DFT results

## monoclinic ZrO2, Nb-Y pair (Nb_Zr–Y_Zr), charge +1, spin 1/2, about C1 symmetry, nucleus: Nb with 7 O at 1.89 to 2.28 Å, part of the defect, 3.69 Å from the atom with the most spin
PBEsol on HSE06 geometries results
Voronoi atomic spin population ρ: -0.003 electrons